hybrid DFT (HSE06) gives F_O–La_Hf in zircon-type HfSiO4 (charge -1, spin 1/2, about Cs symmetry, nucleus: F with 1 Si at 1.85 Å, 1 Hf at 2.37 Å and 1 La at 2.42 Å, part of the defect, 1.85 Å from the atom with the most spin) (remark: this charge is never the stable one; in a test radical the isotropic part was over 25% off the all-electron value) a principal ¹⁹F hyperfine value (smallest in size) of -1.66 MHz, a principal ¹⁹F hyperfine value (middle in size) of -5.92 MHz, a principal ¹⁹F hyperfine value (largest in size) of -6.73 MHz and a core-polarization part of the isotropic ¹⁹F hyperfine coupling of 0.53 MHz.